Calculated properties

With HSE, we obtain for O-vacancy defect near the interface between GeO2 and Ge(110) (0.6 Å into the amorphous GeO2 from interface 1, at a site bonded to 2 Ge) (remark: one site in one model; this method missed its lab check) an isotropic HFCC (73Ge) of the atom with the largest spin population, charge state +1 of -177.8 MHz.
Calculations on a gallium dangling bond bonded to three N with Ge substituted for the gallium atom, near the interface of SiO2 on the polar faces of Al0.25Ga0.75N (0.5 Å into the Al0.25Ga0.75N from interface 1, the metal face, (0001), of Al0.25Ga0.75N against SiO2) with HSE (remark: one site in one model; this method missed its lab check) yield an isotropic HFCC (73Ge) of the atom with the largest spin population, charge state +1 of -647.3 MHz.
With HSE, we obtain for the V_Si(H)_3 defect near the interface of a SiO2 overlayer on Si-strained Si0.75Ge0.25(001) (3.5 Å into the Si0.75Ge0.25 from interface 1) (remark: one site in one model; this method missed its lab check) an isotropic HFCC (73Ge) of the atom with the largest spin population, charge state 0 of -148.5 MHz.